DFT results

## MgNiO2 (Pmmm)
DFT (PBEsol) results
volume: 9.0 Å³/atom

## Sc2S2Te (Immm, orthorhombic)
GLLB-SC results
hole mass (harmonic mean over directions): 0.330 m_e